HSE06 run on monoclinic Mo3Ti4 (space group C2/m, No. 12) finished: density of states within about 0.4 eV of the Fermi level = 1.028 states/eV per atom
PBEsol run on LaAgCuZn3 (space group P-6m2), neutral He interstitial, 36-atom cell finished: density of states within about 0.4 eV of the Fermi level = 0.448 states/eV per atom
HSE06 run on tetragonal Ag2Pd9Nb (space group P4/mmm, No. 123), neutral Ag_Pd (site 2 of 4), supercell of 24 atoms finished: density of states within about 0.4 eV of the Fermi level = 0.450 states/eV per atom
HSE06 run on orthorhombic CuAg5Sc6 (space group Immm, No. 71) finished: density of states within about 0.4 eV of the Fermi level = 0.573 states/eV per atom